Computed values

PBE+D3(BJ) predicts that a two-dimensional (2D) nanosheet of epsilon-indium monoselenide [#187] (3 monolayers) has a cleaving energy of 0.3 J/m^2.
SCAN gives rhombohedral In₂AlGaS₆ [#146] a conduction-band effective mass of 0.12 m₀.
GGA-PBE gives S-site Cl (site 2 of 8) in triclinic Ta₂WMoS₈ [#1] (1 out of 16) (remark: doubtful: it includes the strain energy of another functional's geometry) a substitution energy E_sub of -0.4 eV.
GGA-PBE gives a thin (010)-oriented layer of InAl₂P₃ (approx. thickness: 12 Å, orientation: {110} (parent cubic basis), substitution: Sb for outermost P) an electron affinity χ of 4.1 eV.
GGA-PBEsol predicts that monoclinic Ti₅NbN₆ [#12] has a cell parameter a of 9.940 Å, a b-axis lattice constant of 2.991 Å and a lattice parameter c of 8.477 Å.
PBE+D3(BJ) gives neutral Li in an interstitial position in WZ gallium arsenide (36 atoms per supercell) a calculated max. energy gap near EF of 0.561 eV and a calculated energy gap between occupied and unoccupied states of 0.000 eV. Experimentally, undoped GaAs (zincblende, F-43m) has a band gap of 1.43 eV.
PET-OMat-S (machine-learned potential) gives a neutral Nb self-interstitial in monoclinic LaYNb₂O₈ [#5] (24-atom simulation cell, with respect to the elemental phases) a formation energy of 2.5 eV.
PET-OMat-S (machine-learned potential) gives the (112̄0) face of rhombohedral Cu₄Al₃ [#166] (5.4-Å-thick slab) a surface energy σ of 1.2 J/m^2.